Calculated properties

r2SCAN meta-GGA run on Ti₂Nb₃N₅ (C2/m) finished: lattice constant a = 9.658 Å, lattice constant b = 4.327 Å, lattice constant c = 6.881 Å, density = 7.205 g/cm³, mean distance to the nearest neighbour = 2.132 Å, β of the conventional cell = 134.6 °